DFT results

Q: What does DFT (PBEsol) give for a neutral missing selenium atom in ordered SnSe$_{0.5}$Te$_{0.5}$ (R$\bar{3}$m) (28 atoms per supercell) (remark: doubtful)?
A: The total spin moment per cell is 0.071 μ_B.

Task: estimate the HSE06 hybrid DFT result for substitutional phosphorus on the oxygen site (site 1 of 3) in Sn$_3$MoO$_8$ (Cmmm) (with 6.25% phosphorus).
Answer: total spin moment per cell 1.053 μ_B and largest local magnetic moment (spin contribution) 0.359 μ_B

Q: What does r2SCAN meta-GGA give for Cu substituting for Zn (4-fold site) in Co3Zn2O8 (P63mc) (1 in 4)?
A: The total spin moment per cell is 6.999 μ_B and the largest local magnetic moment (spin contribution) is 0.685 μ_B.

Task: estimate the DFT (PBE) result for Cl substituting for Br in PbFCl-type GdOBr (P4/nmm) (1 in 8).
Answer: total spin moment per cell 56 μ_B and largest local magnetic moment (spin contribution) 6.772 μ_B

Q: What does PBE+D3(BJ) give for a neutral sulfur-on-tungsten antisite (site 4 of 4) in ordered WS$_{0.25}$Se$_{1.75}$ (P3m1) (36 atoms per supercell) (remark: doubtful: the moment doesn't fit the electron count, so bands are partly filled on this k-mesh)?
A: The total spin moment per cell is 0.511 μ_B and the largest local magnetic moment (spin contribution) is 0.123 μ_B.

Task: estimate the DFT (PBE) result for Sn_{Bi} (site 3 of 3) in rhombohedral AlBi3O6 (R3) (sublattice concentration 1/9).
Answer: total spin moment per cell 1.001 μ_B and largest local magnetic moment (spin contribution) 0.274 μ_B

Q: What does r2SCAN meta-GGA give for a neutral missing bromine atom in RbCs$_3$Br$_2$I$_2$ (R$\bar{3}$m) (32 atoms per supercell)?
A: The total spin moment per cell is 1 μ_B and the largest local magnetic moment (spin contribution) is 0.018 μ_B.

Task: estimate the DFT (PBE) result for substitutional vanadium on the molybdenum site in ordered W$_{0.5}$Mo$_{0.5}$O$_3$ (P4mm) (1-in-4 replacement) (remark: doubtful).
Answer: total spin moment per cell 0.108 μ_B and largest local magnetic moment (spin contribution) 0.007 μ_B

Q: What does BLYP give for substitutional niobium on the tin site in SnRbCsI$_6$ (F$\bar{4}$3m) (1-in-4 replacement) (remark: doubtful: the moment doesn't fit the electron count, so bands are partly filled on this k-mesh)?
A: The total spin moment per cell is 0.748 μ_B and the largest local magnetic moment (spin contribution) is 0.394 μ_B.

Task: estimate the DFT (PBEsol) result for a neutral missing lithium atom in FeLi$_2$Cl$_4$ (Cmmm) (28 atoms per supercell).
Answer: total spin moment per cell 17 μ_B and largest local magnetic moment (spin contribution) 3.529 μ_B

Q: What does DFT (PBE) give for a neutral missing germanium atom in GeSi$_2$N$_4$ (P2$_1$/m) (28 atoms per supercell)?
A: The total spin moment per cell is 4 μ_B.

Q: What does DFT (PBEsol) give for substitutional titanium on the scandium site (site 2 of 2) in In$_2$Sc$_2$YN$_5$ (I4mm) (with 25% titanium) (remark: doubtful)?
A: The total spin moment per cell is 0.279 μ_B and the largest local magnetic moment (spin contribution) is 0.150 μ_B.

Q: What does DFT-LDA give for P substituting for C (site 1 of 2) in graphite (C) (P63/mmc) (1 in 36) (remark: doubtful: the moment doesn't fit the electron count, so bands are partly filled on this k-mesh)?
A: The total spin moment per cell is 0.632 μ_B and the largest local magnetic moment (spin contribution) is 0.130 μ_B.

Q: What does DFT (PBEsol) give for substitutional lead on the lithium site (site 2 of 2) in monoclinic ZrLi$_2$O$_3$ (C2/c) (1-in-12 replacement)?
A: The total spin moment per cell is 1 μ_B and the largest local magnetic moment (spin contribution) is 0.347 μ_B.

Q: What does DFT (PBEsol) give for a neutral Li vacancy in LiFeF3 (P213) (40-atom cell)?
A: The total spin moment per cell is 33 μ_B and the largest local magnetic moment (spin contribution) is 3.769 μ_B.

Task: estimate the WC result for Sb substituting for Te (site 2 of 3) in Cd4SeTe3 (P3m1) (16.7% Sb) (remark: doubtful).
Answer: total spin moment per cell 0.176 μ_B and largest local magnetic moment (spin contribution) 0.121 μ_B